Computed values

We ran r²SCAN+rVV10 on Y5SiTe4 [C2/m] and found that its bulk modulus is 65 GPa.
When K2TlIn9Ga6O24 [P-3m1] is calculated with DFT (r2SCAN), the bulk modulus is 156 GPa.
We ran DFT (r2SCAN) on Sc2CuAl [Fm-3m] and found that its bulk modulus is 87 GPa.
We ran DFT (r2SCAN) on LiIr [P-6m2] and found that its bulk modulus is 157 GPa.
We ran r²SCAN+rVV10 on Pb2CdS3 [C2/m] and found that its bulk modulus is 66 GPa.
We ran r²SCAN+rVV10 on lithium tetrathioantimonate (Li3SbS4) [I-42m] and found that its bulk modulus is 33 GPa.
We ran DFT (r2SCAN) on Li8PbBi2ZnO12 [P2] and found that its bulk modulus is 96 GPa.
We ran r²SCAN+rVV10 on HfW4Te8 [F-43m] and found that its bulk modulus is 64 GPa.
We ran r²SCAN+U on Mg2Fe3RhO8 [R-3m] and found that its bulk modulus is 178 GPa.
We ran r²SCAN+rVV10 on Sr4As2O [I4/mmm] and found that its bulk modulus is 53 GPa.
We ran r²SCAN+rVV10 on Li4CdZnIn4Se4S6 [Pmc21] and found that its bulk modulus is 43 GPa.
We ran DFT (r2SCAN) on BaSc4Fe2Sb2 [P4/mmm] and found that its bulk modulus is 48 GPa.
When WOs3B6 [P-6m2] is calculated with DFT (r2SCAN), the bulk modulus is 350 GPa.
When Sc2Si3 [Cmcm] is calculated with DFT (r2SCAN), the bulk modulus is 103 GPa.
We ran DFT (r2SCAN) on Sc2Zr3In10Pb5 [F222] and found that its bulk modulus is 69 GPa.
When Li3Mg3SbAs2 [Imm2] is calculated with r²SCAN+rVV10, the bulk modulus is 47 GPa.
We ran DFT (r2SCAN) on B6O3N4 [P63/m] and found that its bulk modulus is 99 GPa.
As measured, TiO2 (rutile, P42/mnm) has a bulk modulus of 215 GPa. We ran DFT (r2SCAN) on brookite (titanium(IV) oxide) and found that its bulk modulus is 216 GPa.
When CsMgBi [P63/mmc] is calculated with DFT (r2SCAN), the bulk modulus is 19 GPa.
When Ga2Si2O7 [C2/c] is calculated with DFT (r2SCAN), the bulk modulus is 129 GPa.
In experiments on SrCO3 (strontianite (aragonite type), Pnma), the bulk modulus is 59 GPa (single crystal, 298 K, adiabatic, from single-crystal stiffnesses, Brillouin spectroscopy). When calcite-type strontium carbonate is calculated with r²SCAN+U, the bulk modulus is 69 GPa.
When PtAuGaSi [Pmn21] is calculated with DFT (r2SCAN), the bulk modulus is 134 GPa.
When KMo4O6 [P4/mbm] is calculated with DFT (PBEsol), the bulk modulus is 162 GPa.
We ran DFT (r2SCAN) on SrB2Se4 [P21/c] and found that its bulk modulus is 42 GPa.